* LaYSiSe (space group R3m), on the lattice of LaYGeSe: DFT (PBEsol) resistivity times mean free path, ρλ (in the basal plane) 44.13 10⁻¹⁶ Ω m², resistivity times mean free path, ρλ (along c) 85.38 10⁻¹⁶ Ω m²
* Zn2Sr3K (space group P4mm, No. 99): DFT (PBEsol) resistivity times mean free path, ρλ (in the basal plane) 18.74 10⁻¹⁶ Ω m², resistivity times mean free path, ρλ (along c) 31.62 10⁻¹⁶ Ω m², Poisson's ratio (Hill average) 0.226, longitudinal speed of sound in a polycrystal 2.946 km/s, transverse speed of sound in a polycrystal 1.752 km/s, elastic Debye temperature 172.6 K
* InScLu (space group P4/nmm, No. 129): DFT (PBEsol) resistivity times mean free path, ρλ (in the basal plane) 16.61 10⁻¹⁶ Ω m², resistivity times mean free path, ρλ (along c) 26.51 10⁻¹⁶ Ω m², Poisson's ratio (Hill average) 0.350
* CaTiIr (space group P4/nmm): DFT (PBEsol) resistivity times mean free path, ρλ (in the basal plane) 11.27 10⁻¹⁶ Ω m², resistivity times mean free path, ρλ (along c) 35.16 10⁻¹⁶ Ω m², Poisson's ratio (Hill average) 0.374, longitudinal speed of sound in a polycrystal 3.730 km/s, transverse speed of sound in a polycrystal 1.673 km/s, elastic Debye temperature 201.9 K
* W, +0.5% [111] uniaxial strain: optB86b-vdW resistivity times mean free path, ρλ (in the basal plane) 8.135 10⁻¹⁶ Ω m², resistivity times mean free path, ρλ (along c) 8.109 10⁻¹⁶ Ω m², energy relative to the unstrained cell 0.391 meV/atom, uniaxial stress, positive in tension 1.690 GPa
* AlPtNiZn (space group I-4m2): r2SCAN meta-GGA resistivity times mean free path, ρλ (in the basal plane) 15.16 10⁻¹⁶ Ω m², resistivity times mean free path, ρλ (along c) 6.529 10⁻¹⁶ Ω m²
* TaScMg (space group P3m1, No. 156): r2SCAN meta-GGA resistivity times mean free path, ρλ (in the basal plane) 18.15 10⁻¹⁶ Ω m², resistivity times mean free path, ρλ (along c) 113.5 10⁻¹⁶ Ω m²
* GaNiBa (space group P-6m2, No. 187): DFT (PBEsol) resistivity times mean free path, ρλ (in the basal plane) 12.83 10⁻¹⁶ Ω m², resistivity times mean free path, ρλ (along c) 15.78 10⁻¹⁶ Ω m²
* WHf2Zr (space group P4/mmm, No. 123), keeping the ZrTi2W lattice: DFT (PBEsol) resistivity times mean free path, ρλ (in the basal plane) 4.241 10⁻¹⁶ Ω m², resistivity times mean free path, ρλ (along c) 8.170 10⁻¹⁶ Ω m²
* Ni2PdRuSi2 (space group P4mm, No. 99): DFT (PBEsol) resistivity times mean free path, ρλ (in the basal plane) 30.29 10⁻¹⁶ Ω m², resistivity times mean free path, ρλ (along c) 20.25 10⁻¹⁶ Ω m², Poisson's ratio (Hill average) 0.369
* SrAgPdGe2 (space group I-4m2): DFT (PBEsol) resistivity times mean free path, ρλ (in the basal plane) 14.59 10⁻¹⁶ Ω m², resistivity times mean free path, ρλ (along c) 10.04 10⁻¹⁶ Ω m², Poisson's ratio (Hill average) 0.316, longitudinal speed of sound in a polycrystal 4.191 km/s, transverse speed of sound in a polycrystal 2.175 km/s, elastic Debye temperature 266.9 K
* Al3RhHf2 (space group R-3m, No. 166): DFT (PBEsol) resistivity times mean free path, ρλ (in the basal plane) 16.56 10⁻¹⁶ Ω m², resistivity times mean free path, ρλ (along c) 9.714 10⁻¹⁶ Ω m², Poisson's ratio (Hill average) 0.249, longitudinal speed of sound in a polycrystal 5.458 km/s, transverse speed of sound in a polycrystal 3.157 km/s, elastic Debye temperature 410.3 K
* CuTa (space group P-6m2, No. 187), keeping the TaAl lattice: DFT (PBEsol) resistivity times mean free path, ρλ (in the basal plane) 11.86 10⁻¹⁶ Ω m², resistivity times mean free path, ρλ (along c) 11.28 10⁻¹⁶ Ω m²
* SnV (space group I4/mmm, No. 139): DFT (PBEsol) resistivity times mean free path, ρλ (in the basal plane) 10.44 10⁻¹⁶ Ω m², resistivity times mean free path, ρλ (along c) 56.61 10⁻¹⁶ Ω m²
* AgO (space group P4_2/mmc, No. 131): BLYP resistivity times mean free path, ρλ (in the basal plane) 23.03 10⁻¹⁶ Ω m², resistivity times mean free path, ρλ (along c) 13.50 10⁻¹⁶ Ω m²
* SrCo2GeP (space group I4mm): DFT (PBEsol) resistivity times mean free path, ρλ (in the basal plane) 14.73 10⁻¹⁶ Ω m², resistivity times mean free path, ρλ (along c) 17.60 10⁻¹⁶ Ω m², Poisson's ratio (Hill average) 0.249, longitudinal speed of sound in a polycrystal 4.814 km/s, transverse speed of sound in a polycrystal 2.781 km/s, elastic Debye temperature 360.7 K